Calculated properties

gaseous SiH2(NHtBu), name: (tert-butylamido)dihydridosilicon | binary-encounter-Bethe (BEB) theory on G0W0 levels//ωB97X-D3(BJ) (remark: not checked against measurements) | electron-impact TICS at 8 eV: 0.102 Å² | electron-impact TICS at 10 eV: 0.472 Å² | electron-impact TICS at 12 eV: 1.02 Å² | electron-impact TICS at 15 eV: 2.92 Å² | electron-impact TICS at 20 eV: 7.15 Å² | electron-impact TICS at 30 eV: 13.2 Å²
adsorbed Mo(PF₃)₅ splitting into adsorbed Mo(PF₃)₄ and PF₃ on tetragonal MoSi₂(110) with Mo/Si termination | rev-vdW-DF2 (remark: this method puts whole depositions too far uphill) | Δ_rE for separately adsorbed species: -2.15 eV
Sn–O bond rupture upon OH⁻ attack on the Sn-silicate model compound SnF₃-OSi(OH)₃ in aqueous media, 3 further explicit waters, etchant at 1 mol/L, hydrolysis | PBE0-D3(BJ)/SMD//B3LYP-D4 (remark: this method missed its lab check; the change with temperature is unreliable; the metal has fewer neighbors than in many solids, so may react far more easily than its film; the metal may hold too few waters; ωB97M-V's barriers on metals are below measured ones; forms with a further bridge, which can be much lower, were left out) | log10 of the per-bond transition state theory rate in s⁻¹ at 80 °C in 1 M etchant: 5.9
β-Si₃N₄(0001) terminated with 6.0 NH₂ and 6.0 NH groups per nm², reaction N-SiH(NH2)2* + NH3 → N-Si(NH2)3* + H2 (co-reactant's ligand exchange; following N-H* + SiH2Cl2 → N-SiH2Cl* + HCl and then N-SiH2Cl* + NH3 → N-SiH2(NH2)* + HCl and then N-SiH2(NH2)* + NH3 → N-SiH(NH2)2* + H2; the grafted Si is bonded to one NH of the surface), 1.50 nm² cell | transition-state theory on rev-vdW-DF2//r²SCAN+rVV10 (remark: r2SCAN+rVV10 missed its lab check on barriers; a higher saddle may lie on the way) | log10 of the rate constant (s⁻¹) for reaction from the adsorbed state at 300 °C: -2.3 | log10 of the rate constant (s⁻¹) for reaction from the adsorbed state at 400 °C: -0.3